First-principles data

Q: What does detailed balance with unit sticking on rev-vdW-DF2 give for CH₃Cl(ads) on Al₃Ta(110) with Al termination (remark: this method missed its lab check on binding energies)?
A: The log10 k_des (s⁻¹) at 200 °C is 11.4, the log10 k_des (s⁻¹) at 300 °C is 11.8 and the log10 k_des (s⁻¹) at 400 °C is 12.1.

Q: What does detailed balance with unit sticking on r2SCAN+rVV10//rev-vdW-DF2 give for TiCl₃* on γ-TiAl(110) with Al termination (remark: the same calculation in rev-vdW-DF2 missed its lab check on binding energies; the energy of spin polarization is rev-vdW-DF2's; the slab's lower magnetic state isn't used)?
A: The log10 k_des (s⁻¹) at 200 °C is -10.5, the log10 k_des (s⁻¹) at 300 °C is -5.6 and the log10 k_des (s⁻¹) at 400 °C is -2.3.

Q: What does detailed balance with unit sticking on r2SCAN+rVV10//rev-vdW-DF2 give for SiCl₂(ads) on Mo₅Si₃(110) with Si termination (remark: the same calculation in rev-vdW-DF2 missed its lab check on binding energies)?
A: The log10 k_des (s⁻¹) at 200 °C is -12.9, the log10 k_des (s⁻¹) at 300 °C is -7.8 and the log10 k_des (s⁻¹) at 400 °C is -4.2.

Q: What does detailed balance with unit sticking on optB88-vdW//rev-vdW-DF2 give for SiH₂Br₂ adsorbed on the silicon-terminated (021) face of the C49 polymorph of TiSi₂ (a axis shortest, b axis longest) (remark: the same calculation in rev-vdW-DF2 missed its lab check on binding energies; some starts fell apart, so it may be short-lived)?
A: The log10 k_des (s⁻¹) at 200 °C is 11.7, the log10 k_des (s⁻¹) at 300 °C is 12.4 and the log10 k_des (s⁻¹) at 400 °C is 12.9.

Task: estimate the detailed balance with unit sticking on rev-vdW-DF2 result for CH₃NH₂/NiSi(111) with mixed Ni/Si termination (remark: this method missed its lab check on binding energies).
Answer: log10 k_des (s⁻¹) at 200 °C 2.1, log10 k_des (s⁻¹) at 300 °C 4.6 and log10 k_des (s⁻¹) at 400 °C 6.3

Q: What does detailed balance with unit sticking on rev-vdW-DF2 give for CO2 adsorbed on Al-terminated θ-CuAl2(001) (remark: this method missed its lab check on binding energies)?
A: The log10 k_des (s⁻¹) at 200 °C is 1.6, the log10 k_des (s⁻¹) at 300 °C is 4.2 and the log10 k_des (s⁻¹) at 400 °C is 6.0.

Task: estimate the detailed balance with unit sticking on optB88-vdW//rev-vdW-DF2 result for WO2F adsorbed on Si-terminated tetragonal WSi2(112) (remark: the same calculation in rev-vdW-DF2 missed its lab check on binding energies).
Answer: log10 k_des (s⁻¹) at 200 °C -28.6, log10 k_des (s⁻¹) at 300 °C -20.3 and log10 k_des (s⁻¹) at 400 °C -14.5

Task: estimate the detailed balance with unit sticking on RPBE//rev-vdW-DF2 result for Al(CH2CHCH2)(N(CH3)2)2 adsorbed on Al/Co-terminated CoAl(110) (remark: the same calculation in rev-vdW-DF2 missed its lab check on binding energies; the program warned about an electronic state).
Answer: log10 k_des (s⁻¹) at 200 °C 10.2, log10 k_des (s⁻¹) at 300 °C 12.3 and log10 k_des (s⁻¹) at 400 °C 13.8